First-principles data

formula; case; theory; remark; Hf-177 isotropic HFCC [MHz]; axial part (A∥ − A_iso)/2 of the ¹⁷⁷Hf hyperfine tensor [MHz]
monoclinic HfO2; W(Hf)–Va(O) complex, charge 0, spin 1, on the O site with 4 Hf at a mean 2.20 Å, about C1 symmetry, nucleus: Hf with 6 O at 2.02 to 2.24 Å, 3.36 Å from the atom with the most spin; PBEsol on HSE06 geometries; "hardly checked against measurements for such a metal; the isotropic part lacks core polarization"; -7.19; -0.38